According to a learned potential, quasi-harmonic to first order, on a structure that the potential relaxed and DFT didn't, Zr₂HfN₄ (space group Fd-3m, cubic) has a MLIP-predicted CLTE at T = 300 K, averaged over the three axes of 5.0 ppm/K, a mean linear thermal expansion coefficient from 300 to 1000 K predicted by a machine-learning potential of 6.1 ppm/K, a thermodynamic Grüneisen parameter at 300 K computed with a machine-learned interatomic potential of 1.42, a (∂P/∂T)_V at 300 K from a machine-learned interatomic potential of 3.30 MPa/K, an a-axis CTE at 300 K (MLIP) of 5.0 ppm/K and a b-axis CTE at 300 K (ML potential) of 5.0 ppm/K.